Crystal & Symmetry & Functional & Result \\
\hline
RhSrGe & #129 & r2SCAN+rVV10 & mean atoms-in-molecules (AIM) basin volume for Sr 24.9 Å^3; mean atoms-in-molecules (AIM) basin volume for Rh 19.2 Å^3; mean atoms-in-molecules (AIM) basin volume for Ge 29.6 Å^3 \\
UCaNa$_{2}$Te$_{4}$ & #10 & HSE06 & calculated smallest direct gap 1.86 eV \\
In$_{3}$OCl$_{7}$ & #156 & r2SCAN+rVV10 & formation energy per atom -1.47 eV/atom \\
ZrPu$_{2}$Rb$_{2}$S$_{6}$ & #12 & HSE06 & calculated smallest direct gap 2.28 eV \\
Ce$_{4}$AsP$_{3}$ & #47 & r2SCAN+rVV10 & V/N 26.1 Å³ per atom \\
CuCoZr$_{2}$ & #38 & r2SCAN & mean atoms-in-molecules (AIM) basin volume for Zr 15.2 Å^3; mean atoms-in-molecules (AIM) basin volume for Co 19.2 Å^3; mean atoms-in-molecules (AIM) basin volume for Cu 18.5 Å^3 \\
BeNa$_{4}$F$_{6}$ & #9 & r2SCAN & bandgap (r2SCAN, SOC not included) 6.72 eV \\
AuYBaTe$_{2}$Se & #63 & r2SCAN+rVV10 & hole eff. mass (a direction) 0.20 m₀; hole effective mass along [010] 0.58 m₀; c-axis hole effective mass 1.1 m₀ \\